First-principles data

1. Sc6Se5 [P-3m1]: DFT (r2SCAN) volume 21.1 Å³/atom
2. Li2BeSiS4 [Pc, #7]: r2SCAN+rVV10 formation energy -1.23 eV/atom